Task: estimate the HISS result for the point defect Y_Si in β-Si3N4 (P63/m) (spin state with total moment 1 μB for defect charge 0 and 0 μB for defect charge -1) (remark: from an extrapolated curve; such barriers missed their lab check, and real ones can be far lower).
Answer: classical activation energy for hole capture at charge -1, from the CC diagram 0.01 eV

Task: estimate the HISS result for the point defect V_C in 4H-SiC (C(k) site, total magnetization 0 μ_B (q = +2) and 1 μ_B (q = +1)) (remark: the carrier changes its orbital on the way; from an extrapolated curve; such barriers missed their lab check, and real ones can be far lower).
Answer: ΔEb for electron capture, q = +2 (classical, from potential energy curves along the configuration coordinate) 0.49 eV

Task: estimate the DFT-HSE06 result for a nearest-neighbor V_Si–V_Si pair in diamond cubic Si (spin state with total moment 0 μB for defect charge 0 and 1 μB for defect charge -1) (remark: may be a broken-symmetry spin state; the spin is unsure; from an extrapolated curve; such barriers missed their lab check, and real ones can be far lower).
Answer: ΔEb for electron capture, q = 0 (classical, from potential energy curves along the configuration coordinate) 0.08 eV and classical activation energy for hole capture at charge -1, from the CC diagram 0.51 eV

Task: estimate the DFT-r2SCAN result for the point defect Ru_Hf in monoclinic HfO2 (P21/c) (spin state with total moment 0 μB for defect charge -2 and 1 μB for defect charge -3) (remark: a lower electronic state was found; one charge is never the lowest (negative U); the carrier changes its orbital on the way; one vibration describes it poorly; from an extrapolated curve; such barriers missed their lab check, and real ones can be far lower).
Answer: ΔEb for electron capture, q = -2 (classical, from potential energy curves along the configuration coordinate) 1.13 eV and Marcus barrier height for electron trapping at the defect with charge -2 0.47 eV

Task: estimate the DFT-r2SCAN result for the point defect Be_Si in alpha-quartz SiO2 (P3221) (spin state with total moment 0 μB for defect charge 0 and 1 μB for defect charge -1) (remark: the spin is unsure; a lower electronic state was found; one vibration describes it poorly; such barriers missed their lab check, and real ones can be far lower).
Answer: classical activation energy for hole capture at charge -1, from the CC diagram 0.04 eV

Task: estimate the DFT-r2SCAN result for interstitial Rh in wurtzite GaN (P63mc) (net spin 1 μB at charge +2 and 2 μB at charge +1) (remark: from an extrapolated curve; such barriers missed their lab check, and real ones can be far lower).
Answer: classical activation energy for hole capture at charge +1, from the CC diagram 0.03 eV